Simulation summary

H2 adsorbed on Co/Si-terminated CoSi(100) precovered with 17.9 H per nm², 1.17 nm² cell by rev-vdW-DF2 => adsorbate net charge from Bader charge analysis -0.01 e, ΔΦ_ads -0.01 eV, highest harmonic wavenumber of the adsorbate 4266 cm-1
CF2 on InP(100)-(2×2) whose top layer is P dimers, each capped by one H, molecular adsorption, coverage 0.72 nm⁻² by r2SCAN+rVV10 (remark: at best metastable, as a reacted form is lower in r2SCAN+rVV10; a bond of the surface opens) => Q_Bader(adsorbate), net -0.96 e, adsorption-induced vacuum level shift 0.25 eV
SiH2(NEt2)2 adsorbed on 4H-SiC(0001), with one H on each top Si atom, molecular adsorption, coverage 0.64 nm⁻² by r2SCAN+rVV10 => Q_Bader(adsorbate), net -0.01 e, adsorption-induced vacuum level shift -0.09 eV
SiH3N(CH3)2 adsorbed on Si-terminated PtSi(011) (axes b < a < c) precovered with 3.8 CH2CHCH2 per nm², surface cell area 1.58 nm² by rev-vdW-DF2 => adsorbate net charge from Bader charge analysis 0.00 e, ΔΦ_ads -0.13 eV, highest harmonic wavenumber of the adsorbate 3000 cm-1
CH2CH(ads) on NiAl(100) with Al termination by rev-vdW-DF2 => adsorbate net charge from Bader charge analysis -2.13 e, adsorption-induced work function change at a coverage of one adsorbate per 1.0 nm² -0.17 eV, highest harmonic wavenumber of the adsorbate 2931 cm-1
SiHCl3 adsorbed on Si-terminated MnP-type RhSi(011) (axes b < a < c) precovered with 7.6 Cl per nm², 1.58 nm² cell by rev-vdW-DF2 => adsorbate net charge from Bader charge analysis 0.01 e, ΔΦ_ads -0.17 eV, highest harmonic wavenumber of the adsorbate 2234 cm-1
ZnEt2 adsorbed on hydroxylated MgO(111), with 13.1 bridging OH per nm², molecular adsorption, coverage 1.09 nm⁻² by r2SCAN+rVV10 => Q_Bader(adsorbate), net -0.06 e, adsorption-induced vacuum level shift 1.53 eV
Ru(cyclo[CCHCHCHCH])Cp adsorbed on Al/Ru-terminated RuAl(110) by rev-vdW-DF2 (remark: an adsorbate's ring lies on the surface, and has nearly left its metal) => adsorbate net charge from Bader charge analysis -0.83 e, adsorption-induced work function change at a coverage of one adsorbate per 1.77 nm² -0.60 eV, highest harmonic wavenumber of the adsorbate 3157 cm-1